Calculated properties

When one adsorbed gold atom at a step with a triangular microfacet (B type) on the (111) surface of aluminum is calculated with transition-state theory on r²SCAN+rVV10 (remark: this method missed its lab check on barriers; the prefactor is assumed, and may be tenfold off; only a scale, as the barrier is under 3 kT), the k_ex,down per path (T = 25 °C) is 7.6e+10 s⁻¹, the k_ex,down per path (T = 100 °C) is 1.4e+11 s⁻¹, the k_ex,down per path (T = 250 °C) is 2.7e+11 s⁻¹ and the k_ex,down per path (T = 400 °C) is 3.9e+11 s⁻¹. We ran transition-state theory on RPBE with r²SCAN+rVV10's prefactor on a single Cu adatom at a close-packed step on vicinal Au(100) (remark: the same calculation in r2SCAN+rVV10 missed its lab check on barriers; the prefactor is assumed, and may be tenfold off) and found that its k_ex,down per path (T = 25 °C) is 5.2e+07 s⁻¹, its k_ex,down per path (T = 100 °C) is 5e+08 s⁻¹, its k_ex,down per path (T = 250 °C) is 6.7e+09 s⁻¹ and its k_ex,down per path (T = 400 °C) is 2.8e+10 s⁻¹. When a single Al adatom at a B step (with a triangular microfacet) of Ru(0001) is calculated with transition-state theory on r²SCAN+rVV10 with PBEsol's prefactor (remark: this method missed its lab check on barriers; the program warned about an electronic state; the slab's magnetism may be an artefact; the prefactor is assumed, and may be tenfold off), the k_ex,down per path (T = 25 °C) is 350 s⁻¹, the k_ex,down per path (T = 100 °C) is 36000 s⁻¹, the k_ex,down per path (T = 250 °C) is 7.2e+06 s⁻¹ and the k_ex,down per path (T = 400 °C) is 1.4e+08 s⁻¹. When a single Hf adatom at a close-packed step on vicinal Pt(100) is calculated with transition-state theory on PBEsol with r²SCAN+rVV10's prefactor (remark: the same calculation in r2SCAN+rVV10 missed its lab check on barriers; the adatom is metastable, as it's lower once it enters or rearranges the surface; the prefactor is assumed, and may be tenfold off), the k_ex,down per path (T = 25 °C) is 480 s⁻¹, the k_ex,down per path (T = 100 °C) is 43000 s⁻¹, the k_ex,down per path (T = 250 °C) is 7.2e+06 s⁻¹ and the k_ex,down per path (T = 400 °C) is 1.2e+08 s⁻¹. When a single Zn adatom at a close-packed step on vicinal Rh(100) is calculated with transition-state theory on r²SCAN+rVV10 with PBEsol's prefactor (remark: this method missed its lab check on barriers; the program warned about an electronic state; the slab's magnetism may be an artefact; the prefactor is assumed, and may be tenfold off), the k_ex,down per path (T = 25 °C) is 8.4e-11 s⁻¹, the k_ex,down per path (T = 100 °C) is 3e-06 s⁻¹, the k_ex,down per path (T = 250 °C) is 0.48 s⁻¹ and the k_ex,down per path (T = 400 °C) is 370 s⁻¹. We ran transition-state theory on r²SCAN+rVV10 on one adsorbed nickel atom at a step with a triangular microfacet (B type) on the (111) surface of copper (remark: this method missed its lab check on barriers; the prefactor is assumed, and may be tenfold off; only a scale, as the barrier is under 3 kT) and found that its k_ex,down per path (T = 400 °C) is 1.6e+11 s⁻¹. We ran transition-state theory on RPBE with PBEsol's prefactor on an isolated Bi adatom at the A-type step (square microfacet) of Pd(111) (remark: the same calculation in r2SCAN+rVV10 missed its lab check on barriers; the slab's magnetism may be an artefact; the prefactor is assumed, and may be tenfold off) and found that its k_ex,down per path (T = 25 °C) is 3.3e+08 s⁻¹, its k_ex,down per path (T = 100 °C) is 1.8e+09 s⁻¹, its k_ex,down per path (T = 250 °C) is 1.2e+10 s⁻¹ and its k_ex,down per path (T = 400 °C) is 3.5e+10 s⁻¹.